| Crystal | Space group | Functional | Result | observed |
|---|---|---|---|---|
| Cs2CeI6 | Fm-3m | DFT (PBE) | average volume per atom 51 Å³ per atom | - |
| IrN3Sr3 | P6_3/m | DFT (PBE) | average volume per atom 20 Å³ per atom | - |
| AlMn9 | C222_1 | DFT (r2SCAN) | calculated band gap E_g 0.0 eV | - |
| NTcTi3 | Pm-3m | DFT (r2SCAN) | largest local moment 0.52 Bohr magnetons; μ_0M 0.10 T; absolute spin polarisation at the Fermi level 23 %; energy change from FM to the most stable non-FM ordering 6 meV per magnetic atom | - |
| spinel CdIn2S4 | - | DFT (r2SCAN) | ΔE_f -0.8 eV/atom | - |
| AlB2Li | R3m | DFT (r2SCAN) | ΔE_f -0.2 eV/atom | - |
| FeOF | P31m | hybrid DFT (HSE06) | largest local moment 3.93 Bohr magnetons; μ_0M 0.60 T; energy change from FM to the most stable non-FM ordering -225 meV per magnetic atom | FeOF (P42/mnm): ordered moment 4.8 μB (for Fe, 4.2 K) |
| AsLaPd | P6_3/mmc | r²SCAN+rVV10 | calculated density 8.01 g/cm3; decomposition energy (negative if stable) -54 meV per atom; cohesion energy 5.31 eV/atom; D(E_F) 0.12 per eV per atom | - |